Calculated properties

At the DFT-r2SCAN level, a Ga atom (bonded to 4 O; 3.86 Å from the defect) at interstitial H (charge -1; as H on metal; nearest metals Zn at 1.7 Å, In at 1.8 Å, Ga at 2.9 Å, Zn at 3.0 Å and In at 3.2 Å) in InGaZnO₄ (amorphous) (remark: such values missed their lab check; a learned potential made the glass; usually not the lowest form at this charge; includes a lasting rearrangement of the glass) shows a nuclear quadrupole coupling constant C_Q of ⁷¹Ga of -19.5 MHz and a ηQ of 0.23.